Within AM05, SrGe2Br5Cl (space group Cm) (remark: doubtful) is found to have an effective mass of electrons of 0.71 m₀.
Within optPBE-vdW, ScAgSSe (space group Cm) is found to have an effective mass of electrons of 0.54 m₀.